HSE06 run on cubic BN (F-43m), Co interstitial (Co(i)) (remark: a lower state may be missing; this method missed its lab check) finished: most positive stable charge state = 2 e, minimum stable charge state = -1 e
optB88-vdW//rev-vdW-DF2 run on SiCl2CH3(ads) → SiClCH3(ads) + Cl(ads) on Si-terminated IrSi(011) (axes b < a < c) (remark: the same calculation in rev-vdW-DF2 missed its lab check) finished: intrinsic activation energy of the surface step, from the adsorbed reactant = 0.00 eV